At the PBEsol + Boltzmann transport with a constant mean free path level, Mo3Pd2N [P4132] (r2SCAN structure) (remark: not checked against measurements) shows a three-axis-averaged transverse orbital Δρ/ρ(0) at Bℓ = 100 T nm (ℓ the mean free path) of 3.6 %, a three-axis-averaged transverse orbital Δρ/ρ(0) at Bℓ = 1000 T nm (ℓ the mean free path) of 84 %, a relative resistivity change from orbital motion in a longitudinal magnetic field, averaged over three axes at Bℓ = 100 T nm of 2.2 % and a relative resistivity change from orbital motion in a longitudinal magnetic field, averaged over three axes at Bℓ = 1000 T nm of 26 %.
At the r2SCAN+rVV10 level, the reaction ZnEt* → Zn* + Et* (further dissociation; following ZnEt2 → ZnEt* + Et*; the grafted Zn is bonded to three Mo of the surface) on clean Mo(110) (in-plane supercell area 1.12 nm²) shows a d(Zn–C) at the TS (bond cleaved) of 2.21 Å and a lower bound on ν‡ (imaginary mode, absolute value) of 81 cm-1.
According to r2SCAN+rVV10, one Al atom on a perfect GaSe monolayer without a substrate (where the atom settles on the sheet) has a Bader charge of Al of 0.64 e, a Hirshfeld moment on Al of 0.27 μ_B, a total magnetic moment of 1 μ_B and a r<sub>min</sub>(Al–Se) of 2.81 Å.
According to r²SCAN, a Zn atom (bonded to 4 O; 3.70 Å from the defect) at an O vacancy (charge +2; the missing O was bonded to 4 Zn; nearest metals Zn at 2.1 Å, Zn at 2.4 Å, Zn at 2.5 Å, Zn at 2.9 Å and Ga at 3.0 Å) in amorphous Ga-Zn mixed oxide with a molar Ga-to-Zn ratio of 1:2 (remark: not checked against measurements; a learned potential made the glass; includes a lasting rearrangement of the glass; without the cell's charged background, about 0.2 eV higher per unit of positive charge; with the core hole its sign may differ) has an initial-state ΔBE(Zn 1s) vs. the Zn mean in the defect-free film of -0.16 eV and an initial-state Zn 1s core-level binding energy shift relative to the same atom in the defect-free structure of 0.15 eV.
At the RPBE + transition-state theory with r2SCAN vibrations level, Al on Pt's site paired with one Pt vacancy in Pt2Al3 [P-3m1] (remark: the same calculation in r2SCAN missed its lab check on diffusion in compounds; a lower path may exist) shows a base-10 logarithm of the point-defect diffusivity (cm²/s) at 300 °C for migration within the basal plane of -19.8.
According to transition-state theory on r2SCAN+rVV10, bis(ethylcyclopentadienyl)ruthenium adsorbed on chlorinated monoclinic HfO2(-111), with 2.3 terminal Cl and 6.9 bridging Cl per nm² (1.31 nm² cell) (remark: not checked against measurements; includes the strain of a crowded layer) has an Arrhenius E<sub>a</sub> for molecular desorption at 250 °C of 0.61 eV, a base-10 logarithm of the Arrhenius A factor for non-dissociative desorption in s⁻¹ at 250 °C of 17.4, a log10 of the first-order rate constant for molecular desorption in s⁻¹ at 150 °C of 10.2, a log10 of the first-order rate constant for molecular desorption in s⁻¹ at 250 °C of 11.6, a log10 of the first-order rate constant for molecular desorption in s⁻¹ at 350 °C of 12.5 and a log10 of the first-order rate constant for molecular desorption in s⁻¹ at 450 °C of 13.1.
According to PBEsol ΔSCF on r2SCAN+rVV10 geometries, an As atom (bonded to 3 H, and to Zn of the surface) of intact adsorbed AsH3 on bare a-InGaZnO<sub>4</sub> surface (at a coverage of 0.86/nm²) (remark: its lab check passed, but had no case like this; one small patch, and a learned potential made the glass; its calibration, in a metal, may not carry over) has a BE(As 3d5/2) relative to E<sub>vac</sub> of the surface prior to adsorption (single-line experimental calibration) of 49.47 eV.
At the r²SCAN level, a Ga atom (bonded to 4 O; 2.84 Å from the defect) at an O vacancy (charge +2; the missing O was bonded to 1 In, 1 Ga and 1 Zn; nearest metals In at 2.2 Å, Zn at 2.3 Å, Ga at 2.8 Å, Zn at 3.1 Å and Zn at 3.4 Å) in amorphous mixed oxide of indium, gallium and zinc in the atomic proportions 1:1:4 (remark: such values missed their lab check; a learned potential made the glass) shows a ⁷¹Ga quadrupolar coupling constant C_Q of 24.6 MHz and an asymmetry parameter η of the electric field gradient tensor of 0.38.
At the DD-PBE0 on HSE06 geometries level, a Zn-vacancy complex in diamond cubic Si [No. 227] (charge -1, spin 1/2, about Cs symmetry, nucleus: Si with 3 Si at 2.36 to 2.40 Å and 1 Zn at 2.72 Å, 4.13 Å from the atom with the most spin, mean of 2 alike) shows a spin density integrated over the atom's Voronoi cell of 0.043 electrons.
At the harmonic transition-state theory on optB88-vdW//rev-vdW-DF2 level, the elementary step CH<sub>3</sub>CH<sub>2</sub>CH<sub>2</sub>CH<sub>2</sub>* + * → CH<sub>3</sub>CH<sub>2</sub>CH<sub>2</sub>CH* + H* on CoSi<sub>2</sub>(111) with Si termination (remark: the same calculation in rev-vdW-DF2 missed its lab check on barriers) shows a decadic logarithm of the forward rate coefficient in s⁻¹ at 200 °C of 6.4, a decadic logarithm of the forward rate coefficient in s⁻¹ at 300 °C of 7.5, a decadic logarithm of the forward rate coefficient in s⁻¹ at 400 °C of 8.2 and a log10 of the reverse reaction rate per site in s⁻¹ at unit coverages and 300 °C of 9.7.
According to r2SCAN-D4/SMD//B3LYP-D4, the reaction in water with HF and Ti(OH)<sub>3</sub>(OHf(OH)<sub>3</sub>) as reactants and HfF(OH)<sub>3</sub> and Ti(OH)<sub>4</sub> as products (non-ionized species at 1 mol·L⁻¹ in pure water, solvent not modeled explicitly) (remark: checked against only a few measurements; the continuum hydrates HF too weakly) has a ΔG<sub>rxn</sub> at 25 °C of -40.8 kJ mol⁻¹.
According to rev-vdW-DF2 with HSE06 band edges, a Sb dopant on a Si site in Si<sub>2</sub>CN<sub>4</sub> [No. 41] (each chemical potential set to the energy per atom of the pure element) (remark: not converged with the cell's size; not checked against measurements) has a formation energy with the Fermi level at midgap of 4.35 eV and a q minimizing the formation energy E<sub>f</sub>(q) at E<sub>F</sub> = E<sub>g</sub>/2 above the VBM of -1 e.
At the transition-state theory on rev-vdW-DF2//r2SCAN+rVV10 level, the reaction SiPh(OMe)3 → C9H13O3Si* + H* (by C-H scission; SiPh(OMe)3 = trimethoxy(phenyl)silane) on clean Cu(111) (1.48 nm² supercell, gas pressure 10 Pa) (remark: this method missed its lab check on sticking probabilities; assumes that the H is carried off) shows a log10(net TOF / s⁻¹) at 150 °C, without competing reactions of -7.6, a log10(net TOF / s⁻¹) at 250 °C, without competing reactions of -6.6, a log10(net TOF / s⁻¹) at 350 °C, without competing reactions of -5.9 and a log10(net TOF / s⁻¹) at 450 °C, without competing reactions of -5.3.
At the r2SCAN+rVV10 level, the reaction O-H* + HfCp(NMe2)3 → O-Hf(C5H5)(NMe2)2* + HNMe2 (HfCp(NMe2)3 = (cyclopentadienyl)tris(dimethylamido)hafnium) at a full inhibitor layer of (dimethylamino)trimethylsilane (bound by SiMe3(NMe2) + H* → SiC3H9* + C2H7N; 2.8 per nm²), less one molecule per cell, on amorphous SiO<sub>2</sub> surface with an OH density of 4.1 nm⁻² (in-plane cell area 1.45 nm²) (remark: not checked against measurements; one patch of a glass that a learned potential made; the slab has a lower form) shows an apparent barrier (transition state vs. separated reactants) of -0.58 eV, an activation barrier from the adsorbed state of 0.19 eV, a shift of the transition-state energy by the inhibitor, inhibited less uninhibited surface, each at its best site of 1.01 eV, a reaction energy from the separated reactants to the adsorbed products of -1.06 eV and an E(separated products) − E(separated reactants) of -1.02 eV.
According to HSE06 ΔSCF on r2SCAN geometries, a Ga atom (with a share of the trapped electrons; neighbours O at 1.85, 1.89 and 1.90 Å; nearest metal In at 2.67 Å; 5.32 Å from the defect) at interstitial H (charge -1; as a hydroxyl; nearest metals Ga at 2.4 Å, In at 2.4 Å, In at 2.7 Å, Ga at 2.9 Å and In at 2.9 Å) in amorphous mixed oxide of indium, gallium and zinc in the atomic proportions 5:1:3 (remark: not checked against measurements; a learned potential made the glass; the structure isn't a minimum in HSE06; metals trap two of the electrons, and in HSE06 such forms are almost never as stable as charge +1; includes a lasting rearrangement of the glass; without the cell's charged background, about 0.2 eV higher per unit of positive charge) has a Ga 2p core-level shift (CLS) from the mean Ga binding energy in the pristine film of -0.31 eV.
According to r²SCAN, Vac<sub>N</sub>-mediated S<sub>N</sub> diffusion in β-Si<sub>3</sub>N<sub>4</sub> (path: the lowest for long-range travel, charge +2) (remark: a rival form or path lies close; not checked against measurements) has an activation energy for migration under hydrostatic strain, volume change -1.5% of 5.317 eV, an activation energy for migration under hydrostatic strain, volume change +1.5% of 5.200 eV, a migration barrier E<sub>m</sub> (ε<sub>biaxial</sub> = +2%, (001) plane) of 4.805 eV, a minimum hopping barrier among orientations at ε = -1% under uniaxial stress σ ∥ [100] of 5.167 eV and a minimum hopping barrier among orientations at ε = +1% under uniaxial stress σ ∥ [100] of 5.083 eV.
At the GGA-PBEsol level, C impurity at the (10-11) symmetric tilt boundary with [1-210] tilt axis in hexagonal close-packed Ru (0.66 nm² per solute atom) (remark: only its sign in r2SCAN was checked against measurements) shows a change in Griffith work of interfacial separation per solute atom (Rice-Wang, negative if embrittling), solute at the energetically preferred site on either fracture surface of -1.81 eV.
According to r2SCAN-D4/SMD//B3LYP-D4, aqueous-phase scission of the germanium–silicon bond in Ge(OH)<sub>3</sub>-SiH<sub>3</sub> (a molecular model for SiGe) by the HF<sub>2</sub>⁻ ion (3 additional explicit water molecules, 1 M etchant, associative mechanism) (remark: this method missed its lab check; the change with temperature is unreliable; ωB97M-V's barriers for Ge and SiGe are far above those from measured etch rates) has a base-10 logarithm of the per-bond Eyring rate in s⁻¹ at 80 °C and an etchant concentration of 1 mol L⁻¹ of -9.1.
At the scalar-relativistic r2SCAN level, the C–In pair (neutral atoms, isolated) (lowest electronic state found, relative to the separated-atom limit) (remark: not checked against measurements) shows a two-body interaction energy at 1.6 Å separation of 1.041 eV, a two-body interaction energy at 1.8 Å separation of -1.757 eV and a two-body interaction energy at 2 Å separation of -2.853 eV.
At the binary-encounter-Bethe (BEB) theory on Hartree-Fock orbitals with an ωB97M-V threshold level, gaseous ZrCpCl (name: chloro(cyclopentadienyl)zirconium) (remark: not checked against measurements; Hartree-Fock's electronic state may differ from DFT's) shows a total electron-impact ionization cross section at 50 eV of 18.2 Å², a total electron-impact ionization cross section at 70 eV of 18.8 Å², a total electron-impact ionization cross section at 100 eV of 18.1 Å², a total electron-impact ionization cross section at 200 eV of 14.1 Å², a total electron-impact ionization cross section at 500 eV of 8.16 Å² and a total electron-impact ionization cross section at 1000 eV of 4.92 Å².
At the B3LYP-D4/C-PCM with 12 explicit outer waters level, the aqueous species Sn(C<sub>2</sub>H<sub>3</sub>N<sub>3</sub>)(H<sub>2</sub>O)<sub>3</sub>²⁺ (seesaw, singlet, ligand bound by 1 ring N, protonated at ring N; ligand, in any protonation state: 1,2,4-triazole) shows an average distance between Sn and the coordinating ring N of the ligand of 2.319 Å, a d<sub>avg</sub>(Sn–OH₂) of 2.395 Å, a number of H-bonds donated to outer-shell waters of 7 and a number of solute–outer water hydrogen bonds with the solute as acceptor of 2.
According to ωB97X-D3(BJ), the transition state of the gas-phase reaction HF + Si(NH2)3 → H + SiF(NH2)3 (doublet path; second reactant: a molecular model of a K centre, which is a threefold Si with an unpaired electron; surface modeled: silicon nitride) has a breaking H–F bond length of 1.28 Å, a Mayer bond order of the scissile hydrogen–fluorine bond of 0.38, a distance between the Si and F atoms of the bond being made of 2.18 Å and a Mayer bond index for the forming Si-F bond of 0.34.
At the r2SCAN+rVV10 level, Sc- and Nb-codoped o-ZrO<sub>2</sub> (Pca2₁), Sc at 3.12% and Nb at 3.12% of the cation sublattice (0 GPa, one Zr<sub>30</sub>ScNbO<sub>64</sub> quasirandom supercell, spatially uniform +P to −P switching, tetragonal pathway) shows a mean anion displacement between the two polarization states, relative to the cations of 0.574 Å and an effective charge of an anion over its travel of -1.97 e.
At the r2SCAN-D4//ωB97X-D3(BJ) level, dissociative electron attachment to gas-phase SiHClI<sub>2</sub> yielding SiHClI⁻ + I (remark: not checked against measurements) shows a thermochemical onset at 0 K of 0.54 eV.
At the TASK level, As on Ga's site near the interface of Al2O3 on As-terminated In0.5Ga0.5As(001) (2.2 Å into the In0.5Ga0.5As from interface 2, the lower As-terminated (001) face of In0.5Ga0.5As against Al2O3, at a site bonded to 4 As) (remark: one site in one model; shallow levels aren't counted; includes a wider rearrangement of the stack) shows a thermodynamically stable charge state for E<sub>F</sub> at the In<sub>0.5</sub>Ga<sub>0.5</sub>As valence band maximum of 2 e and an equilibrium charge state with E<sub>F</sub> at the conduction band edge of In<sub>0.5</sub>Ga<sub>0.5</sub>As of 0.00 e.
According to DD-PBE0 on r2SCAN geometries, an extra Sb atom in organosilicate glass (SiCOH) with CH2 as a quarter of its bridges (charge -1, Fermi level at mid-gap, mean over cells' lowest sites) (remark: not checked against measurements; the glass is a bond-switching model) has an incorporation energy relative to an isolated Sb atom of 1.55 eV.
At the r2SCAN-D4//ωB97X-D3(BJ) level, gaseous ZnMeCl (name: chloro(methyl)zinc) (remark: not checked against measurements) shows an adiabatic ionization potential of 10.21 eV, an adiabatic electron affinity of 0.25 eV and a negative-ion vertical detachment energy of 1.32 eV.
According to RPBE//rev-vdW-DF2, POF<sub>3</sub>* → PF<sub>2</sub>O* + F* on Ir(111) (remark: not checked against measurements) has a Δ<sub>r</sub>E for separately adsorbed species of -0.72 eV.
At the HSE06 on r2SCAN+rVV10 geometries level, layered hexagonal (held flat) GaN with B on 16.7% of the cation sites (clamped to the wurtzite phase's (0001) plane at 0% biaxial strain, one quasi-random Ga40B8N48 cell) (remark: not checked against measurements) shows a ΔE<sub>v</sub> (E<sub>v</sub> minus that of the wurtzite film, anion-referenced) of 0.00 eV and a lowest unoccupied eigenvalue with the wurtzite film's set to zero (anion alignment) of -0.31 eV.
According to TASK, interstitial H near the interface in model 2 of a-SiO<sub>2</sub> on a-InGaZnO<sub>4</sub> (z = 1.5 Å into a-SiO<sub>2</sub> (z = 0 at interface 1), nearest bonded atoms 1 O at q = +1 and 1 O at q = -1) (remark: one site in one model; shallow levels aren't counted; its depth differs with its charge) has a stable charge state across the a-InGaZnO<sub>4</sub> band gap of 1 e.
At the r²SCAN level, wurtzite Al0.75Sc0.25N with B on 8.33% of the cation sites ((0001) film at -2% biaxial strain, one quasi-random Al32Sc12B4N48 cell, lowest unconstrained path found for polarization reversal in 48 formula units) (remark: not checked against measurements) shows a ΔE<sub>sw</sub> (switching barrier) of 56.3 meV per formula unit.
At the r2SCAN+rVV10//rev-vdW-DF2 level, SiCl<sub>2</sub>CH<sub>3</sub>/t-MoSi<sub>2</sub>(112) (Si-terminated) (remark: the same calculation in rev-vdW-DF2 missed its lab check; some starts fell apart, so it may be short-lived) shows a formation energy with CH<sub>4</sub>(g), SiH<sub>4</sub>(g), HCl(g) and H<sub>2</sub>(g) as reference species of -2.70 eV.